Computed values

## product adduct in the gas-phase ligand-exchange reaction of MoF₆ with AlI₃ to give MoF₅I and AlFI₂, calculated as a singlet
r2SCAN-D4//ωB97X-D3(BJ) results
remark: not checked against measurements
enthalpy relative to the separated reactants at 298 K: -74.2 kJ/mol

## reactant complex of the gas-phase oxygen transfer MoOCl3 + CO → MoCl3 + CO2, calculated as a doublet
PW6B95-D3(BJ)//ωB97X-D3(BJ) results
remark: not checked against measurements
enthalpy relative to the separated reactants at 298 K: -45.3 kJ/mol